Q: What does r2SCAN-D4//ωB97X-D3(BJ) give for the ligand redistribution SiH2I2(g) + Al(C2H5)3(g) → SiH2ICH2CH3(g) + Al(C2H5)2I(g) (remark: not checked against measurements)?
A: The enthalpy of reaction at 298 K is -102.2 kJ mol⁻¹.

Q: What does PBE0-D3(BJ)/SMD//B3LYP-D4 give for the cleavage of the Si–N bond of the silicon nitride cluster model Si(NH2)3-NH2 by HF in aqueous solution (6 further explicit waters, etchant at 1 mol/L, an alternative to the lowest path found, associative path) (remark: this method missed its lab check; ωB97M-V's Si-N barriers are far below those from measured etch rates)?
A: The effective activation Gibbs energy at 25 °C (maximum rise above the lowest preceding minimum, reactants included) is 34.6 kJ mol⁻¹.